cubic Ag<sub>3</sub>Pb in Pm-3m, No. 221 / DFT-PBE / mixing energy relative to Pb and Ag in the Fm-3m structure 88.15 meV per atom / G<sub>H</sub> 15.89 GPa / Young's modulus (Voigt–Reuss–Hill average) 44.16 GPa / largest normal-mode wavenumber at the simulation cell's Brillouin-zone center 118.5 cm-1 / isotropic Poisson ratio (VRH) 0.390 / speed of sound (longitudinal, polycrystalline) 2.884 km/s